DFT results

1. Au(C3H2O4)(OH)²⁻ ion in water solution, linear, singlet, ligand bound by 1 carboxyl O; ligand, in any protonation state: malonate: ωB97M-V/SMD//B3LYP-D4 with no outer waters intrinsic atomic orbital (IAO) charge of the Au atom 0.46 e, IAO charge on the malonate ligand -1.76 e, hydroxo ligand charge q(OH) from IAO population analysis -0.70 e, intrinsic atomic orbital (IAO) charge of the most positive hydrogen 0.378 e
2. Au(CH3N5)(OH)2(H2O)⁺ (aq), square planar, singlet, ligand bound by 1 ring N, protonated at ring N; ligand, in any protonation state: 5-aminotetrazolate: ωB97M-V/SMD//B3LYP-D4 with no outer waters intrinsic atomic orbital (IAO) charge of the Au atom 1.47 e, intrinsic atomic orbital charge on the 5-aminotetrazolate ligand 0.29 e, mean IAO partial charge on the OH ligands -0.48 e, net IAO charge on the coordinated water molecule 0.20 e, intrinsic atomic orbital (IAO) charge of the most positive hydrogen 0.461 e